Computed values

DFT (r2SCAN) predicts that U2Ti3Si4 (P21/c) has an elastic stiffness constant C46 of -7.2 GPa.

r2SCAN+rVV10 gives Mg3MnTe4 (Pmn21) an elastic stiffness constant C44 of 10.6 GPa, an elastic stiffness constant C55 of 10.7 GPa and an elastic stiffness constant C66 of 12.0 GPa.

DFT (r2SCAN) gives InP4N7 (Pmn21) an elastic stiffness constant C44 of 83.6 GPa, an elastic stiffness constant C55 of 96.7 GPa and an elastic stiffness constant C66 of 95.3 GPa.

DFT (r2SCAN) gives SrTiV2O8 (C2/m) an elastic stiffness constant C44 of 48.2 GPa, an elastic stiffness constant C55 of 31.2 GPa, an elastic stiffness constant C66 of 36.7 GPa, an elastic stiffness constant C15 of -23.1 GPa, an elastic stiffness constant C25 of -11.5 GPa and an elastic stiffness constant C35 of -3.2 GPa.

DFT (r2SCAN) gives Hg3AsO4 (P21/c) an elastic stiffness constant C11 of 41.7 GPa, an elastic stiffness constant C12 of 23.3 GPa, an elastic stiffness constant C13 of 28.3 GPa, an elastic stiffness constant C22 of 63.6 GPa, an elastic stiffness constant C23 of 42.4 GPa and an elastic stiffness constant C33 of 58.5 GPa.

DFT (r2SCAN) gives Y2ScAg (Imm2) an elastic stiffness constant C44 of 24.9 GPa, an elastic stiffness constant C55 of 31.9 GPa and an elastic stiffness constant C66 of 35.7 GPa.

r2SCAN+rVV10 gives Ba5Ga4Se10 (Fmm2) an elastic stiffness constant C44 of 28.2 GPa, an elastic stiffness constant C55 of 19.1 GPa and an elastic stiffness constant C66 of 30.0 GPa.

DFT (r2SCAN) gives Cu5Zn (C2/m) an elastic stiffness constant C44 of 86.9 GPa, an elastic stiffness constant C55 of 47.7 GPa, an elastic stiffness constant C66 of 85.6 GPa, an elastic stiffness constant C15 of 30.5 GPa, an elastic stiffness constant C25 of 0.5 GPa and an elastic stiffness constant C35 of -30.3 GPa.